* a (111) superlattice of perovskite CaTiO3 and CaHfO3, 2 and 2 cation planes in turn, stress-free: r2SCAN+rVV10 (remark: not checked against measurements) E − 0.5 E(perovskite CaTiO3) − 0.5 E(perovskite CaHfO3) 67.4 meV per formula unit